DFT results

Compound & Space group & System & Method & Energy barrier for three-dimensional migration [eV] \\
\hline
SiC & F$\bar{4}$3m & Ca diffusing interstitially, 3C, 2+ charge state & DFT (r2SCAN) & 1.53 \\